Calculated properties

At the GW (G0W0@PBE) level, AlAsO4 (I-4) (-3% uniaxial strain along [001]) shows a calculated band gap of 7.7 eV.
According to DFT (LDA), LaSb5O12 (R-3m) (+1.5% biaxial strain in the (0001) plane) has a calculated band gap of 2.9 eV.
At the DFT-PBE level, monoclinic Fe3CoB4 (Pm, No. 6) shows a calculated band gap of 0.0 eV.
At the DFT-PBEsol level, monoclinic Pt2PdNiSi4 (Pm, No. 6) ((100) plane strained biaxially by +2%, remaining dimensions unchanged) shows a calculated band gap of 0.0 eV.